Simulation summary

| crystal | space group | system | theory | remark | result |
|---|---|---|---|---|---|
| m-hafnium oxide | - | Al–Y complex ($\mathrm{Al_{Hf}}$–$\mathrm{Y_{Hf}}$), defect charge -1, electron spin 1/2, point symmetry ~C1 | DD-PBE0 on HSE06 geometries | this charge is never the stable one | total spin population on the Al atoms -0.01 electrons; total spin population on the Hf atoms -0.02 electrons; total spin population on the O atoms 1.02 electrons; total spin population on the Y atoms 0.01 electrons |
| BN | F-43m | vacancy of B next to interstitial H, charge +1, spin 3/2, about C3v symmetry | HSE06 hybrid DFT | a state with opposed spins is lower; not HSE06's ground state | total spin population on the B atoms -0.04 electrons; total spin population on the H atoms 0.08 electrons; total spin population on the N atoms 2.95 electrons |